First-principles data

Task: estimate the HSE06 result for LiMnF4 (space group P21/c).
Answer: net magnetic moment μ 0.67 Bohr magnetons per atom